Within rev-vdW-DF2, Mo(PF3)4 adsorbed on Si-terminated tetragonal MoSi2(112) (remark: the surface itself rearranges) is found to have a shortest bond from adsorbate Mo to surface Si of 2.75 Å, a shortest bond from adsorbate Mo to surface Mo of 3.10 Å, a longest Mo-P bond length within the adsorbate of 2.41 Å and a longest F-P bond length within the adsorbate of 1.59 Å.

MoO2I2 adsorbed on Si-terminated Mo3Si(110) was studied in rev-vdW-DF2, where its shortest bond from adsorbate Mo to surface Si equals 2.39 Å, its shortest bond from adsorbate Mo to surface Mo equals 2.69 Å, its shortest bond from adsorbate I to surface Mo equals 2.99 Å, its shortest bond from adsorbate I to surface Si equals 3.14 Å, its shortest bond from adsorbate O to surface Si equals 1.70 Å and its shortest bond from adsorbate O to surface Mo equals 2.20 Å.